Simulation summary

wurtzite beryllium telluride [P6₃mc, hexagonal]
functional: revPBE
volume: 23.0 Å³/atom